Simulation summary

a-InGaZnO4, reaction Ga-O + H2 → Ga-H + H-O of one molecule with one Ga-O bond, at one 2.13 Å bond picked for a low transition state, with the attacked Ga bonded to 5 O, and the leaving O to 2 Zn, 1 In and 1 Ga at angles of 93°, 121° and 129° to the bond
functional: PBE0-D3(BJ) on r2SCAN+rVV10 geometries
remark: not checked against measurements; a learned potential made the glass; the search is unsure in glasses with a metal
energy of the molecular precursor state relative to the gas-phase molecule plus the empty glass: 0.51 eV

α-quartz SiO2 (P3221), Re on Si's site, net spin 1 μB at charge 0 and 2 μB at charge -1, in a metastable form at charge -1
functional: DD-r2SCAN + one-dimensional multiphonon theory with HSE06 coupling
remark: a lower electronic state was found; from an extrapolated curve; other routes probably dominate; depends on where the coupling is taken; such values missed their lab check badly, and real capture can be far faster
σ_n(T = 300 K) for direct multiphonon capture of an electron at a defect of charge 0: 1.6e-21 cm²

c-silicon, vanadium in an interstitial position, in the most stable geometry along its diffusion pathway
functional: DFT-HSE06
remark: the same calculation in r2SCAN missed its lab check
defect relaxation volume in charge state +2 at E_F = E_VBM: 8.6 Å3
relaxation volume (charge state +2, electron reservoir at the CBM): 2.9 Å3

clean molybdenum (110) surface, reaction MeSH → CH3S* + H* (by C-H scission; MeSH = methanethiol), A = 1.12 nm², P = 10 Pa
functional: transition-state theory on rev-vdW-DF2//r2SCAN+rVV10
remark: this method missed its lab check on sticking probabilities; with estimated vibrations
log10 of the rate constant from the adsorbed state in s⁻¹ at 250 °C: 7.4

a-HfO2 with 6.7 OH/nm², reaction O-Hf(NMe2)3* + H2O → O-Hf(NMe2)2(OH)* + HNMe2 (co-reactant's ligand exchange; following O-H* + Hf(NMe2)4 → O-Hf(NMe2)3* + HNMe2; the grafted Hf is bonded to one O and one OH of the surface), A = 1.19 nm² per surface cell
functional: rev-vdW-DF2//r2SCAN+rVV10
remark: r2SCAN+rVV10 missed its lab check on barriers; a barrierless path may exist; one patch of a glass that a learned potential made; the barrier may be largely the molecule's release from another site
activation energy with respect to the adsorbed reactant: 0.12 eV
energy of the transition state above the separated reactants: -0.60 eV
E_b,rev referenced to the adsorbed products: 0.68 eV
overall energy barrier including desorption (largest rise from any state to a later one): 0.44 eV

adsorbate-free Cu(111), Cl atom (in Cl3MoO; bonded to Mo) of reacted MoOCl4 (split into Cl3MoO (on Cu) and Cl (on Cu)), θ = 1.14 nm⁻²
functional: r2SCAN+rVV10
remark: other products may be lower
Cl–Mo bond length: 2.30 Å
height along the surface normal, measured from the adsorbate-free slab's topmost heavy atom: 4.2 Å

acetylacetonate transfer from adsorbed Al(acac) to the Ru(0001) surface to leave a bare Al adatom, acac: acetylacetonate
functional: optB88-vdW//rev-vdW-DF2
remark: the same calculation in rev-vdW-DF2 missed its lab check; DFT didn't follow the whole path
energy barrier for the surface reaction from the adsorbed initial state: 1.24 eV

clean GaAs(001)-c(4×4)β, reaction PH2C(CH3)3(g) → PHC(CH3)3* + H* (dissociative adsorption) at the two atoms of one dimer (bare As and bare As), the dimer is the middle one of its block, 1.28 nm² cell
functional: transition-state theory on r2SCAN+rVV10
remark: this method missed its lab check on barriers
base-10 logarithm of the rate constant (s⁻¹) at 400 °C, with the adsorbed state as the initial state: -1.1
base-10 logarithm of the rate constant (s⁻¹) at 550 °C, with the adsorbed state as the initial state: 1.4
base-10 logarithm of the rate constant (s⁻¹) at 700 °C, with the adsorbed state as the initial state: 3.2